First-principles data

According to PET-OMat-S (machine-learned potential), ordered LaPtSb0.5P0.5 [P3m1] has a lowest optical phonon at the zone centre (negative if imaginary) of 54.83 cm⁻¹. At the HSE06 level, the (100) surface of BaIr2As2 (barium iridium arsenide) [I4/mmm] (4.0-Å-thick slab) shows a computed band gap of 0.0 eV. At the r2SCAN level, Ga substituting for Cd (site 3 of 4) in MgCd4ZnTe6 [P3m1] (1 in 12) shows a lattice constant a of 4.563 Å, a lattice constant c of 22.52 Å, a mean distance from the doped site to its 4 nearest neighbours of 2.770 Å and a change in volume per atom of -0.130 %. At the PBEsol level, Nb substituting for Sc in ScB4 [P4/mbm] (1 in 8) shows a density of states within about 0.4 eV of the Fermi level of 0.151 states/eV per atom. At the PBEsol level, a nickel-for-copper substitution (4-fold site) in Cu5ZnO8 (copper zinc oxide) [I-4m2] (1 out of 10) (remark: doubtful) shows a substitution energy of -0.6 eV. At the PBEsol+SOC level, a phosphorus-for-oxygen substitution (4-fold site) in yttrium monoaluminate (YAlO3) [Pnma] (P doping level: 4.17%) shows a net spin moment of the cell of 1 μB, a largest spin moment on one atom of 0.298 μB and a largest orbital moment on one atom, in size of 0.004 μB. According to r2SCAN+D3(BJ), ordered Sc0.75Al0.25N [P2/m] has a computed widest gap near the Fermi level of 0.617 eV and a computed gap between filled and empty levels of 0.617 eV. At the HSE06 level, neutral antisite sulfur on the selenium sublattice (site 1 of 2) in Cd6SSe5 [P31m] (36-atom supercell) shows a mean outward shift of the defect site's first shell of neighbours of -0.084 Å and a largest shift of a host atom of 0.095 Å.